Calculated properties

compound & case & theory & remark & ⁷¹Ga quadrupolar coupling constant C_Q [MHz] \\
\hline
non-crystalline InGaZnO$_4$ & Ga atom (bonded to 4 O; 3.63 Å from the defect) at an O vacancy (charge 0; the missing O was bonded to 1 In and 3 Zn; nearest metals Zn at 1.6 Å, In at 1.7 Å, Zn at 1.8 Å, Zn at 2.8 Å and Zn at 3.3 Å) & LAK on r2SCAN geometries & such values missed their lab check; a learned potential made the glass; includes a lasting rearrangement of the glass & 13.5 \\